Calculated properties

1. monoclinic GaCsSe$_{2}$ [C2/c, monoclinic]: DD-RSH-CAM with spin-orbit coupling computed E$_{gap}$ 4.5 eV
2. Rb2CuP [Cmcm]: HSE06 computed E$_{gap}$ 1.9 eV
3. tetragonal MgAs$_{2}$ [I4$_{1}$22, tetragonal]: G0W0 with spin-orbit coupling computed E$_{gap}$ 1.7 eV
4. trigonal TiHf$_{2}$MgN$_{4}$ [P$\bar{3}$m1, trigonal]: r2SCAN computed E$_{gap}$ 0.0 eV
5. monoclinic NbNaN$_{2}$ [P2/c, monoclinic]: G0W0 with spin-orbit coupling computed E$_{gap}$ 2.3 eV
6. trigonal CaSbAsO$_{6}$ [P312, trigonal]: HSE06 computed E$_{gap}$ 5.1 eV
7. monoclinic MoNbInO$_{7}$ [P2$_{1}$/m, monoclinic]: DD-r2SCANH with spin-orbit coupling computed E$_{gap}$ 3.3 eV
8. monoclinic ReVCr$_{22}$O$_{72}$ [Cm, monoclinic]: HSE06 computed E$_{gap}$ 1.7 eV
9. trigonal In$_{2}$AgRbO$_{4}$ [P$\bar{3}$m1, trigonal]: HSE06 computed E$_{gap}$ 2.2 eV
10. Sc4C3 [I-43d]: HSE06 computed E$_{gap}$ 1.0 eV
11. cubic Al$_{2}$CoLi [Fm$\bar{3}$m, cubic]: HSE06 computed E$_{gap}$ 0.0 eV
12. monoclinic SnGaMgCu$_{3}$O$_{6}$ [C2, monoclinic]: r2SCAN computed E$_{gap}$ 1.2 eV